Calculated properties

Formula  System  Method  Remark  Result
the aqueous cleavage of the Zr-O bond of Zr(OH)3-OZr(OH)3 (a cluster model of ZrO2) by water  4 further explicit waters, in pure water, hydrolysis  PBE0-D3(BJ)/SMD//B3LYP-D4  this method missed its lab check; includes the metal's uptake of water; the metal may hold too few waters; forms with a further bridge, which can be much lower, were left out  Gibbs free energy of the reactant complex relative to the separated reactants at 25 °C -62.8 kJ/mol; transition-state Gibbs energy with respect to the separated reactants (Zr–O scission, 25 °C) -17.9 kJ/mol; G(product complex) − G(separated reactants) at 25 °C -39.8 kJ/mol
cubic boron arsenide  P(i), BTE-RTA, T = 300 K, q = +1, n_def = 1e20 cm⁻³, carrier-phonon scattering not included  HSE06 (partly with r²SCAN force constants) + T-matrix and Boltzmann transport  the same calculation in r2SCAN missed its lab check on dopants that give free carriers; from a small supercell, whose images affect the defect strongly  phonon frequency f_50 at 50% of the accumulated κph 4.5 THz; phonon MFP at 50% thermal conductivity accumulation 96 nm